Computed values

crystal	space group	method	result
SrAuP	P-6m2	SCAN	density of states within about 0.2 eV of the Fermi level 0.129 states/eV per atom
tetragonal B₄CO₄	I4̄	HSE06	lattice constant a 5.686 Å; lattice constant c 3.679 Å; density 3.330 g/cm³; mean distance to the nearest neighbour 1.499 Å